DFT results

N2ScTi (P6_3/mmc, #194) was studied in r2SCAN meta-GGA, where its net magnetic moment μ equals 0.0 μ_B/atom.
Within DFT (PBEsol), Al4CuPt2 (R-3m, #166) is found to have a net magnetic moment μ of 0.0 μ_B/atom.
TiGa3 (Pm-3m) was studied in r2SCAN meta-GGA, where its net magnetic moment μ equals 0.0 μ_B/atom.
Within HSE06 hybrid DFT, BaTa2Se4 (Pbcm) is found to have a net magnetic moment μ of 0.0 μ_B/atom.
CuNi2Sr2 (P-3m1, #164) was studied in r2SCAN meta-GGA, where its net magnetic moment μ equals 0.0 μ_B/atom.
GeSiZr (Cmcm, #63) was studied in r2SCAN meta-GGA, where its net magnetic moment μ equals 0.0 μ_B/atom.
Ag3NaSc3Se8Y (R-3m, #166) was studied in r2SCAN meta-GGA, where its net magnetic moment μ equals 0.0 μ_B/atom.
Within r2SCAN meta-GGA, Au5CdSi (P4/mmm) is found to have a net magnetic moment μ of 0.0 μ_B/atom.
Within r2SCAN+U, BaCoO8S2 (C2/m, #12) is found to have a net magnetic moment μ of 0.0 μ_B/atom.
Within r2SCAN+U, Ag2As2FeMn3Ni3O24P4Pd (C2, #5) is found to have a net magnetic moment μ of 0.0 μ_B/atom.
YbPt2AuB (P4mm) was studied in r2SCAN meta-GGA (remark: the magnetic order is undecided), where its net magnetic moment μ equals 0.0 μ_B/atom.
Within HSE06 hybrid DFT, scheelite-type MoO4Sr (I4_1/a, #88) is found to have a net magnetic moment μ of 0.0 μ_B/atom.
Within r2SCAN meta-GGA, Ga4GeNb4O48Sb4Sc4Ti7 (Cm, #8) is found to have a net magnetic moment μ of 0.0 μ_B/atom.
Within r2SCAN meta-GGA, O4RhSr2 (I4_1/acd, #142) (remark: the magnetic order is undecided) is found to have a net magnetic moment μ of 0.1 μ_B/atom.
Cu3ZnS3Cl (R3m) was studied in r2SCAN meta-GGA, where its net magnetic moment μ equals 0.0 μ_B/atom.
Within r2SCAN meta-GGA, CsILa2Te4Zn (I4/mcm, #140) is found to have a net magnetic moment μ of 0.0 μ_B/atom.
Within r2SCAN meta-GGA, P3V2 (C2/m, #12) is found to have a net magnetic moment μ of 0.0 μ_B/atom.
AlHO2 (R3m, #160) was studied in DFT (PBEsol), where its net magnetic moment μ equals 0.0 μ_B/atom.
K3O (R-3c) was studied in r2SCAN meta-GGA, where its net magnetic moment μ equals 0.0 μ_B/atom.
CuHf4S8 (F-43m) was studied in r2SCAN+rVV10, where its net magnetic moment μ equals 0.0 μ_B/atom.
Within r2SCAN meta-GGA, FeSbV (F-43m, #216) is found to have a net magnetic moment μ of 0.0 μ_B/atom.
Within r2SCAN+rVV10, InZn (P6_3/mmc, #194) is found to have a net magnetic moment μ of 0.0 μ_B/atom.
Be2Se4Si (I-4, #82) was studied in r2SCAN meta-GGA, where its net magnetic moment μ equals 0.0 μ_B/atom.
B3CaO7Sc (Cmm2, #35) was studied in r2SCAN meta-GGA, where its net magnetic moment μ equals 0.0 μ_B/atom.